DFT results

r2SCAN meta-GGA predicts that Zr<sub>4</sub>N<sub>3</sub>S (No. 194) has a per-atom electron population of the occupied Zr(4d) states of 2.6, an occupied Zr 4d band centre relative to E<sub>F</sub> of -4.03 eV, a per-atom electron population of the occupied N(2p) states of 4.1, an occupied N 2p band centre relative to E<sub>F</sub> of -5.48 eV, a per-atom electron population of the occupied S(3p) states of 4.6 and an occupied S 3p band centre relative to E<sub>F</sub> of -5.65 eV.
r2SCAN meta-GGA gives CsGaBP<sub>2</sub>O<sub>8</sub>(OH) (No. 14) a per-atom electron population of the occupied Cs(5p) states of 6.0, a normalized first moment of the occupied Cs 5p projected density of states about the VBM of -5.49 eV, a per-atom electron population of the occupied Ga(4s) states of 0.5, a normalized first moment of the occupied Ga 4s projected density of states about the VBM of -7.32 eV, a per-atom electron population of the occupied Ga(4p) states of 0.8 and a normalized first moment of the occupied Ga 4p projected density of states about the VBM of -5.07 eV.
r2SCAN meta-GGA gives BaCa<sub>2</sub>LaCo (No. 123) a per-atom electron population of the occupied Ba(5p) states of 6.0, an occupied Ba 5p band centre relative to E<sub>F</sub> of -14.46 eV, a per-atom electron population of the occupied La(5d) states of 2.8, an occupied La 5d band centre relative to E<sub>F</sub> of -1.12 eV, a per-atom electron population of the occupied La(4f) states of 0.2 and an occupied La 4f band centre relative to E<sub>F</sub> of -0.88 eV.
r2SCAN meta-GGA gives CuMnAsS4 (Imma) a per-atom electron population of the occupied As(4p) states of 2.6, a per-atom electron population of the occupied S(3p) states of 4.6 and an occupied S 3p band centre relative to E<sub>F</sub> of -3.83 eV.
r2SCAN+rVV10 predicts that C15H12Br2O3 (P-1) has a per-atom electron population of the occupied Br(4p) states of 5.0 and a normalized first moment of the occupied Br 4p projected density of states about the VBM of -2.41 eV.
r2SCAN meta-GGA gives Mg<sub>3</sub>Ni<sub>2</sub>PtIn<sub>3</sub> (No. 189) a per-atom electron population of the occupied In(5p) states of 2.7 and an occupied In 5p band centre relative to E<sub>F</sub> of -3.26 eV.
r2SCAN meta-GGA predicts that Sr<sub>2</sub>CaTeO<sub>6</sub> (No. 148) has a per-atom electron population of the occupied Te(5s) states of 0.6, a normalized first moment of the occupied Te 5s projected density of states about the VBM of -8.52 eV, a per-atom electron population of the occupied Te(5p) states of 1.2, a normalized first moment of the occupied Te 5p projected density of states about the VBM of -4.65 eV, a per-atom electron population of the occupied O(2p) states of 5.2 and a normalized first moment of the occupied O 2p projected density of states about the VBM of -1.71 eV.
r2SCAN meta-GGA gives orthorhombic cobalt ditelluride (No. 58) a per-atom electron population of the occupied Co(3d) states of 7.9, an occupied Co 3d band centre relative to E<sub>F</sub> of -2.08 eV, a per-atom electron population of the occupied Te(5s) states of 1.9, an occupied Te 5s band centre relative to E<sub>F</sub> of -12.11 eV, a per-atom electron population of the occupied Te(5p) states of 4.2 and an occupied Te 5p band centre relative to E<sub>F</sub> of -3.97 eV.
r2SCAN+rVV10 predicts that LiAgHgBr<sub>4</sub> (No. 74) has a per-atom electron population of the occupied Ag(4d) states of 9.9, a normalized first moment of the occupied Ag 4d projected density of states about the VBM of -2.14 eV, a per-atom electron population of the occupied Hg(5d) states of 10, a normalized first moment of the occupied Hg 5d projected density of states about the VBM of -6.38 eV, a per-atom electron population of the occupied Br(4p) states of 5.6 and a normalized first moment of the occupied Br 4p projected density of states about the VBM of -2.39 eV.
r2SCAN meta-GGA predicts that ScZrRh<sub>6</sub> (No. 194) has a per-atom electron population of the occupied Sc(3d) states of 1.8, an occupied Sc 3d band centre relative to E<sub>F</sub> of -2.57 eV, a per-atom electron population of the occupied Zr(4d) states of 2.9, an occupied Zr 4d band centre relative to E<sub>F</sub> of -2.85 eV, a per-atom electron population of the occupied Rh(4d) states of 8.3 and an occupied Rh 4d band centre relative to E<sub>F</sub> of -2.63 eV.
r2SCAN meta-GGA predicts that Ba<sub>3</sub>Ga<sub>2</sub>N<sub>4</sub> (No. 15) has a per-atom electron population of the occupied N(2p) states of 4.5 and a normalized first moment of the occupied N 2p projected density of states about the VBM of -1.56 eV.
r2SCAN+rVV10 gives Cs<sub>5</sub>RbCl<sub>6</sub> (No. 12) a per-atom electron population of the occupied Cs(5p) states of 6.0, a normalized first moment of the occupied Cs 5p projected density of states about the VBM of -5.80 eV, a per-atom electron population of the occupied Rb(4p) states of 6.0, a normalized first moment of the occupied Rb 4p projected density of states about the VBM of -8.28 eV, a per-atom electron population of the occupied Cl(3p) states of 5.8 and a normalized first moment of the occupied Cl 3p projected density of states about the VBM of -0.27 eV.
r2SCAN+rVV10 predicts that CsNaYCl5 (C2/c) has a per-atom electron population of the occupied Cs(5p) states of 6.0, a normalized first moment of the occupied Cs 5p projected density of states about the VBM of -5.65 eV, a per-atom electron population of the occupied Y(4d) states of 1.6, a per-atom electron population of the occupied Cl(3p) states of 5.6 and a normalized first moment of the occupied Cl 3p projected density of states about the VBM of -1.00 eV.
r2SCAN meta-GGA predicts that TlGa<sub>2</sub>F<sub>9</sub> (No. 150) has a per-atom electron population of the occupied Ga(4p) states of 0.6, a normalized first moment of the occupied Ga 4p projected density of states about the VBM of -2.80 eV, a per-atom electron population of the occupied F(2p) states of 5.6 and a normalized first moment of the occupied F 2p projected density of states about the VBM of -1.33 eV.
r2SCAN+U predicts that BaLa3Mn4O12 (Im-3m) has a per-atom electron population of the occupied Mn(3d) states of 4.9, an occupied Mn 3d band centre relative to E<sub>F</sub> of -4.56 eV, a per-atom electron population of the occupied O(2p) states of 5.0 and an occupied O 2p band centre relative to E<sub>F</sub> of -4.01 eV.
r2SCAN meta-GGA predicts that CsRbGa<sub>2</sub>As<sub>2</sub>O<sub>7</sub> (No. 44) has a per-atom electron population of the occupied O(2p) states of 5.0 and a normalized first moment of the occupied O 2p projected density of states about the VBM of -2.67 eV.
r2SCAN+U gives W<sub>2</sub>O<sub>2</sub>(PO<sub>4</sub>)(P<sub>2</sub>O<sub>7</sub>) (No. 14) a per-atom electron population of the occupied W(5d) states of 3.1, a normalized first moment of the occupied W 5d projected density of states about the VBM of -5.68 eV, a per-atom electron population of the occupied P(3p) states of 1.0, a normalized first moment of the occupied P 3p projected density of states about the VBM of -7.36 eV, a per-atom electron population of the occupied O(2p) states of 4.8 and a normalized first moment of the occupied O 2p projected density of states about the VBM of -4.90 eV.
r2SCAN meta-GGA predicts that CsRb<sub>2</sub>KV<sub>2</sub>O<sub>7</sub> (No. 12) has a per-atom electron population of the occupied V(3d) states of 3.0, a normalized first moment of the occupied V 3d projected density of states about the VBM of -2.58 eV, a per-atom electron population of the occupied O(2p) states of 4.9 and a normalized first moment of the occupied O 2p projected density of states about the VBM of -1.54 eV.
r2SCAN+rVV10 gives C<sub>4</sub>H<sub>7</sub>BrINS<sub>2</sub> (No. 9) a per-atom electron population of the occupied C(2p) states of 2.8, a normalized first moment of the occupied C 2p projected density of states about the VBM of -5.51 eV, a per-atom electron population of the occupied H(1s) states of 0.7, a normalized first moment of the occupied H 1s projected density of states about the VBM of -5.51 eV, a per-atom electron population of the occupied N(2p) states of 3.0 and a normalized first moment of the occupied N 2p projected density of states about the VBM of -5.46 eV.
r2SCAN meta-GGA gives La<sub>2</sub>PdPtAu (No. 11) a per-atom electron population of the occupied Pt(5d) states of 8.9, an occupied Pt 5d band centre relative to E<sub>F</sub> of -3.35 eV, a per-atom electron population of the occupied Au(5d) states of 9.6 and an occupied Au 5d band centre relative to E<sub>F</sub> of -4.91 eV.
r2SCAN meta-GGA gives Y<sub>3</sub>MgPd<sub>3</sub> (No. 63) a per-atom electron population of the occupied Y(4d) states of 2.0, an occupied Y 4d band centre relative to E<sub>F</sub> of -2.23 eV, a per-atom electron population of the occupied Pd(4d) states of 9.3 and an occupied Pd 4d band centre relative to E<sub>F</sub> of -3.57 eV.
r2SCAN meta-GGA predicts that La<sub>5</sub>Ni<sub>6</sub>Ga<sub>11</sub> (No. 65) has a per-atom electron population of the occupied Ga(4s) states of 1.1, an occupied Ga 4s band centre relative to E<sub>F</sub> of -6.53 eV, a per-atom electron population of the occupied Ga(4p) states of 2.1 and an occupied Ga 4p band centre relative to E<sub>F</sub> of -3.04 eV.
r2SCAN+rVV10 gives K2PbHgI4 (C2/m) a per-atom electron population of the occupied K(3p) states of 6.0, a normalized first moment of the occupied K 3p projected density of states about the VBM of -13.01 eV, a per-atom electron population of the occupied Pb(6s) states of 2.0, a normalized first moment of the occupied Pb 6s projected density of states about the VBM of -6.86 eV, a per-atom electron population of the occupied Pb(6p) states of 1.6 and a per-atom electron population of the occupied Hg(5d) states of 10.
r2SCAN meta-GGA gives ScZr<sub>2</sub>FeCu<sub>2</sub>Al<sub>3</sub> (No. 38) a per-atom electron population of the occupied Sc(3d) states of 1.8, an occupied Sc 3d band centre relative to E<sub>F</sub> of -1.82 eV, a per-atom electron population of the occupied Zr(4d) states of 3.2, an occupied Zr 4d band centre relative to E<sub>F</sub> of -1.80 eV, a per-atom electron population of the occupied Fe(3d) states of 6.9 and an occupied Fe 3d band centre relative to E<sub>F</sub> of -2.09 eV.
r2SCAN+rVV10 gives C<sub>17</sub>H<sub>12</sub>N<sub>2</sub>O (No. 2) a per-atom electron population of the occupied N(2p) states of 3.5 and a normalized first moment of the occupied N 2p projected density of states about the VBM of -3.54 eV.
r2SCAN+U+rVV10 gives monoclinic Br2HgV (P2/c, no. 13) a per-atom electron population of the occupied Hg(5d) states of 10, a normalized first moment of the occupied Hg 5d projected density of states about the VBM of -4.81 eV, a per-atom electron population of the occupied V(3d) states of 3.7, a normalized first moment of the occupied V 3d projected density of states about the VBM of -1.32 eV, a per-atom electron population of the occupied Br(4p) states of 5.4 and a normalized first moment of the occupied Br 4p projected density of states about the VBM of -3.80 eV.
r2SCAN meta-GGA predicts that Tl<sub>2</sub>Ag<sub>2</sub>F<sub>7</sub> (No. 65) has a per-atom electron population of the occupied F(2p) states of 5.6 and an occupied F 2p band centre relative to E<sub>F</sub> of -5.08 eV.
r2SCAN meta-GGA predicts that RaHgF<sub>4</sub> (No. 15) has a per-atom electron population of the occupied Hg(5d) states of 9.9, a normalized first moment of the occupied Hg 5d projected density of states about the VBM of -3.94 eV, a per-atom electron population of the occupied F(2p) states of 5.8 and a normalized first moment of the occupied F 2p projected density of states about the VBM of -2.06 eV.
r2SCAN meta-GGA gives Ti<sub>2</sub>Ni<sub>3</sub>Pd<sub>3</sub> (No. 47) a per-atom electron population of the occupied Ti(3d) states of 2.8, an occupied Ti 3d band centre relative to E<sub>F</sub> of -3.22 eV, a per-atom electron population of the occupied Ni(3d) states of 8.9, an occupied Ni 3d band centre relative to E<sub>F</sub> of -2.30 eV, a per-atom electron population of the occupied Pd(4d) states of 9.2 and an occupied Pd 4d band centre relative to E<sub>F</sub> of -4.38 eV.
r2SCAN+rVV10 gives Ba<sub>3</sub>GdTiS<sub>6</sub> (No. 167) a per-atom electron population of the occupied Ba(5p) states of 6.0, a normalized first moment of the occupied Ba 5p projected density of states about the VBM of -13.22 eV, a per-atom electron population of the occupied Gd(5d) states of 1.9, a per-atom electron population of the occupied Gd(4f) states of 7.1, a normalized first moment of the occupied Gd 4f projected density of states about the VBM of -5.16 eV and a per-atom electron population of the occupied Ti(3d) states of 2.6.
r2SCAN meta-GGA predicts that CsN<sub>3</sub>S<sub>2</sub>O<sub>4</sub> (No. 14) has a per-atom electron population of the occupied O(2p) states of 4.8 and a normalized first moment of the occupied O 2p projected density of states about the VBM of -3.48 eV.
r2SCAN+U gives ordered Ba<sub>0.5</sub>Sr<sub>3.5</sub>CuCo<sub>3</sub>O<sub>12</sub> (No. 38) a per-atom electron population of the occupied O(2p) states of 5.0 and an occupied O 2p band centre relative to E<sub>F</sub> of -2.36 eV.